Formula	System	Method	Remark	Result
near-interface S vacancy complexed with 2 H atoms at a-SiO2/monolayer MoS2	1.5 Å into the monolayer MoS2 from interface 1	HSE06+D3(BJ)	one site in one model; this method missed its lab check	trap level Et(+2/+1) measured from EV of the MoS2 monolayer 0.38 eV; trap level Et(+1/0) measured from EV of the MoS2 monolayer 0.74 eV; trap level Et(0/-1) measured from EV of the MoS2 monolayer 1.43 eV
S replacing O near the interface of amorphous HfO2 on a single MoS2 layer	5.5 Å into the amorphous HfO2 from interface 2, at a site bonded to 3 Hf	HISS	one site in one model; not converged with the cell's size; its depth differs with its charge; the same calculation in HSE06 missed its lab check	trap level Et(+4/+2) measured from EV of the MoS2 monolayer 1.47 eV; trap level Et(+2/0) measured from EV of the MoS2 monolayer 1.92 eV